DFT results

Cr5Ir (P4/mmm, tetragonal), neutral Va_Cr center (13-fold site), supercell size: 24 atoms by r2SCAN meta-GGA (remark: doubtful) -> D(E) averaged from about 0.4 eV below to about 0.4 eV above EF 0.596 states/eV per atom, spin polarization ratio near the Fermi energy 68.94 %, total spin magnetic moment of the cell 6.805 μ_B, max. atomic spin moment ms 2.916 μ_B